Computed values

[mBEEF] TiZr₅N₆ (#164), neutral nitrogen self-interstitial (Nᵢ), 36 atoms per supercell: density of states within about 0.4 eV of the Fermi level = 0.314 states/eV per atom
[r2SCAN] MnWNb₁₄ (#123), neutral manganese on the niobium site (MnNb) (site 4 of 5), 32 atoms per supercell: density of states within about 0.4 eV of the Fermi level = 1.121 states/eV per atom
[PBEsol] Sn₃Au₂In₂ (#107): density of states within about 0.4 eV of the Fermi level = 0.409 states/eV per atom
[vdW-DF3-opt2] AlZn₂Y₂ (#127): density of states within about 0.4 eV of the Fermi level = 0.833 states/eV per atom
[LDA] beta-diuranium trinitride: density of states within about 0.4 eV of the Fermi level = 1.416 states/eV per atom, spin polarisation near the Fermi level = 42.23 %, largest spin moment on one atom = 0.980 μB
[r2SCAN] TiCo2NiSi5 (P3m1): density of states within about 0.4 eV of the Fermi level = 0.390 states/eV per atom
[HSE12s] Pt₃RhZr₂Si₄ (#115): density of states within about 0.4 eV of the Fermi level = 0.167 states/eV per atom
[r²SCAN-L] Fe3PtNi4 (I4/mmm), Ga substituting for Pt, 1 in 4: density of states within about 0.4 eV of the Fermi level = 0.725 states/eV per atom, spin polarisation near the Fermi level = -57.04 %, net spin moment of the cell = 44.85 μB, largest spin moment on one atom = 2.853 μB